- Sn replacing Si at the (011) twin boundary in NiSi with the MnP structure, site of lowest segregation energy, one solute atom per 0.66 nm²: r2SCAN closest Sn-Ni separation at the solute atom 2.44 angstrom, closest Sn-Si separation at the solute atom 2.78 angstrom, net Bader charge of the Sn solute 0.60 e, Voronoi polyhedral volume of the Sn solute atom 14.6 Å^3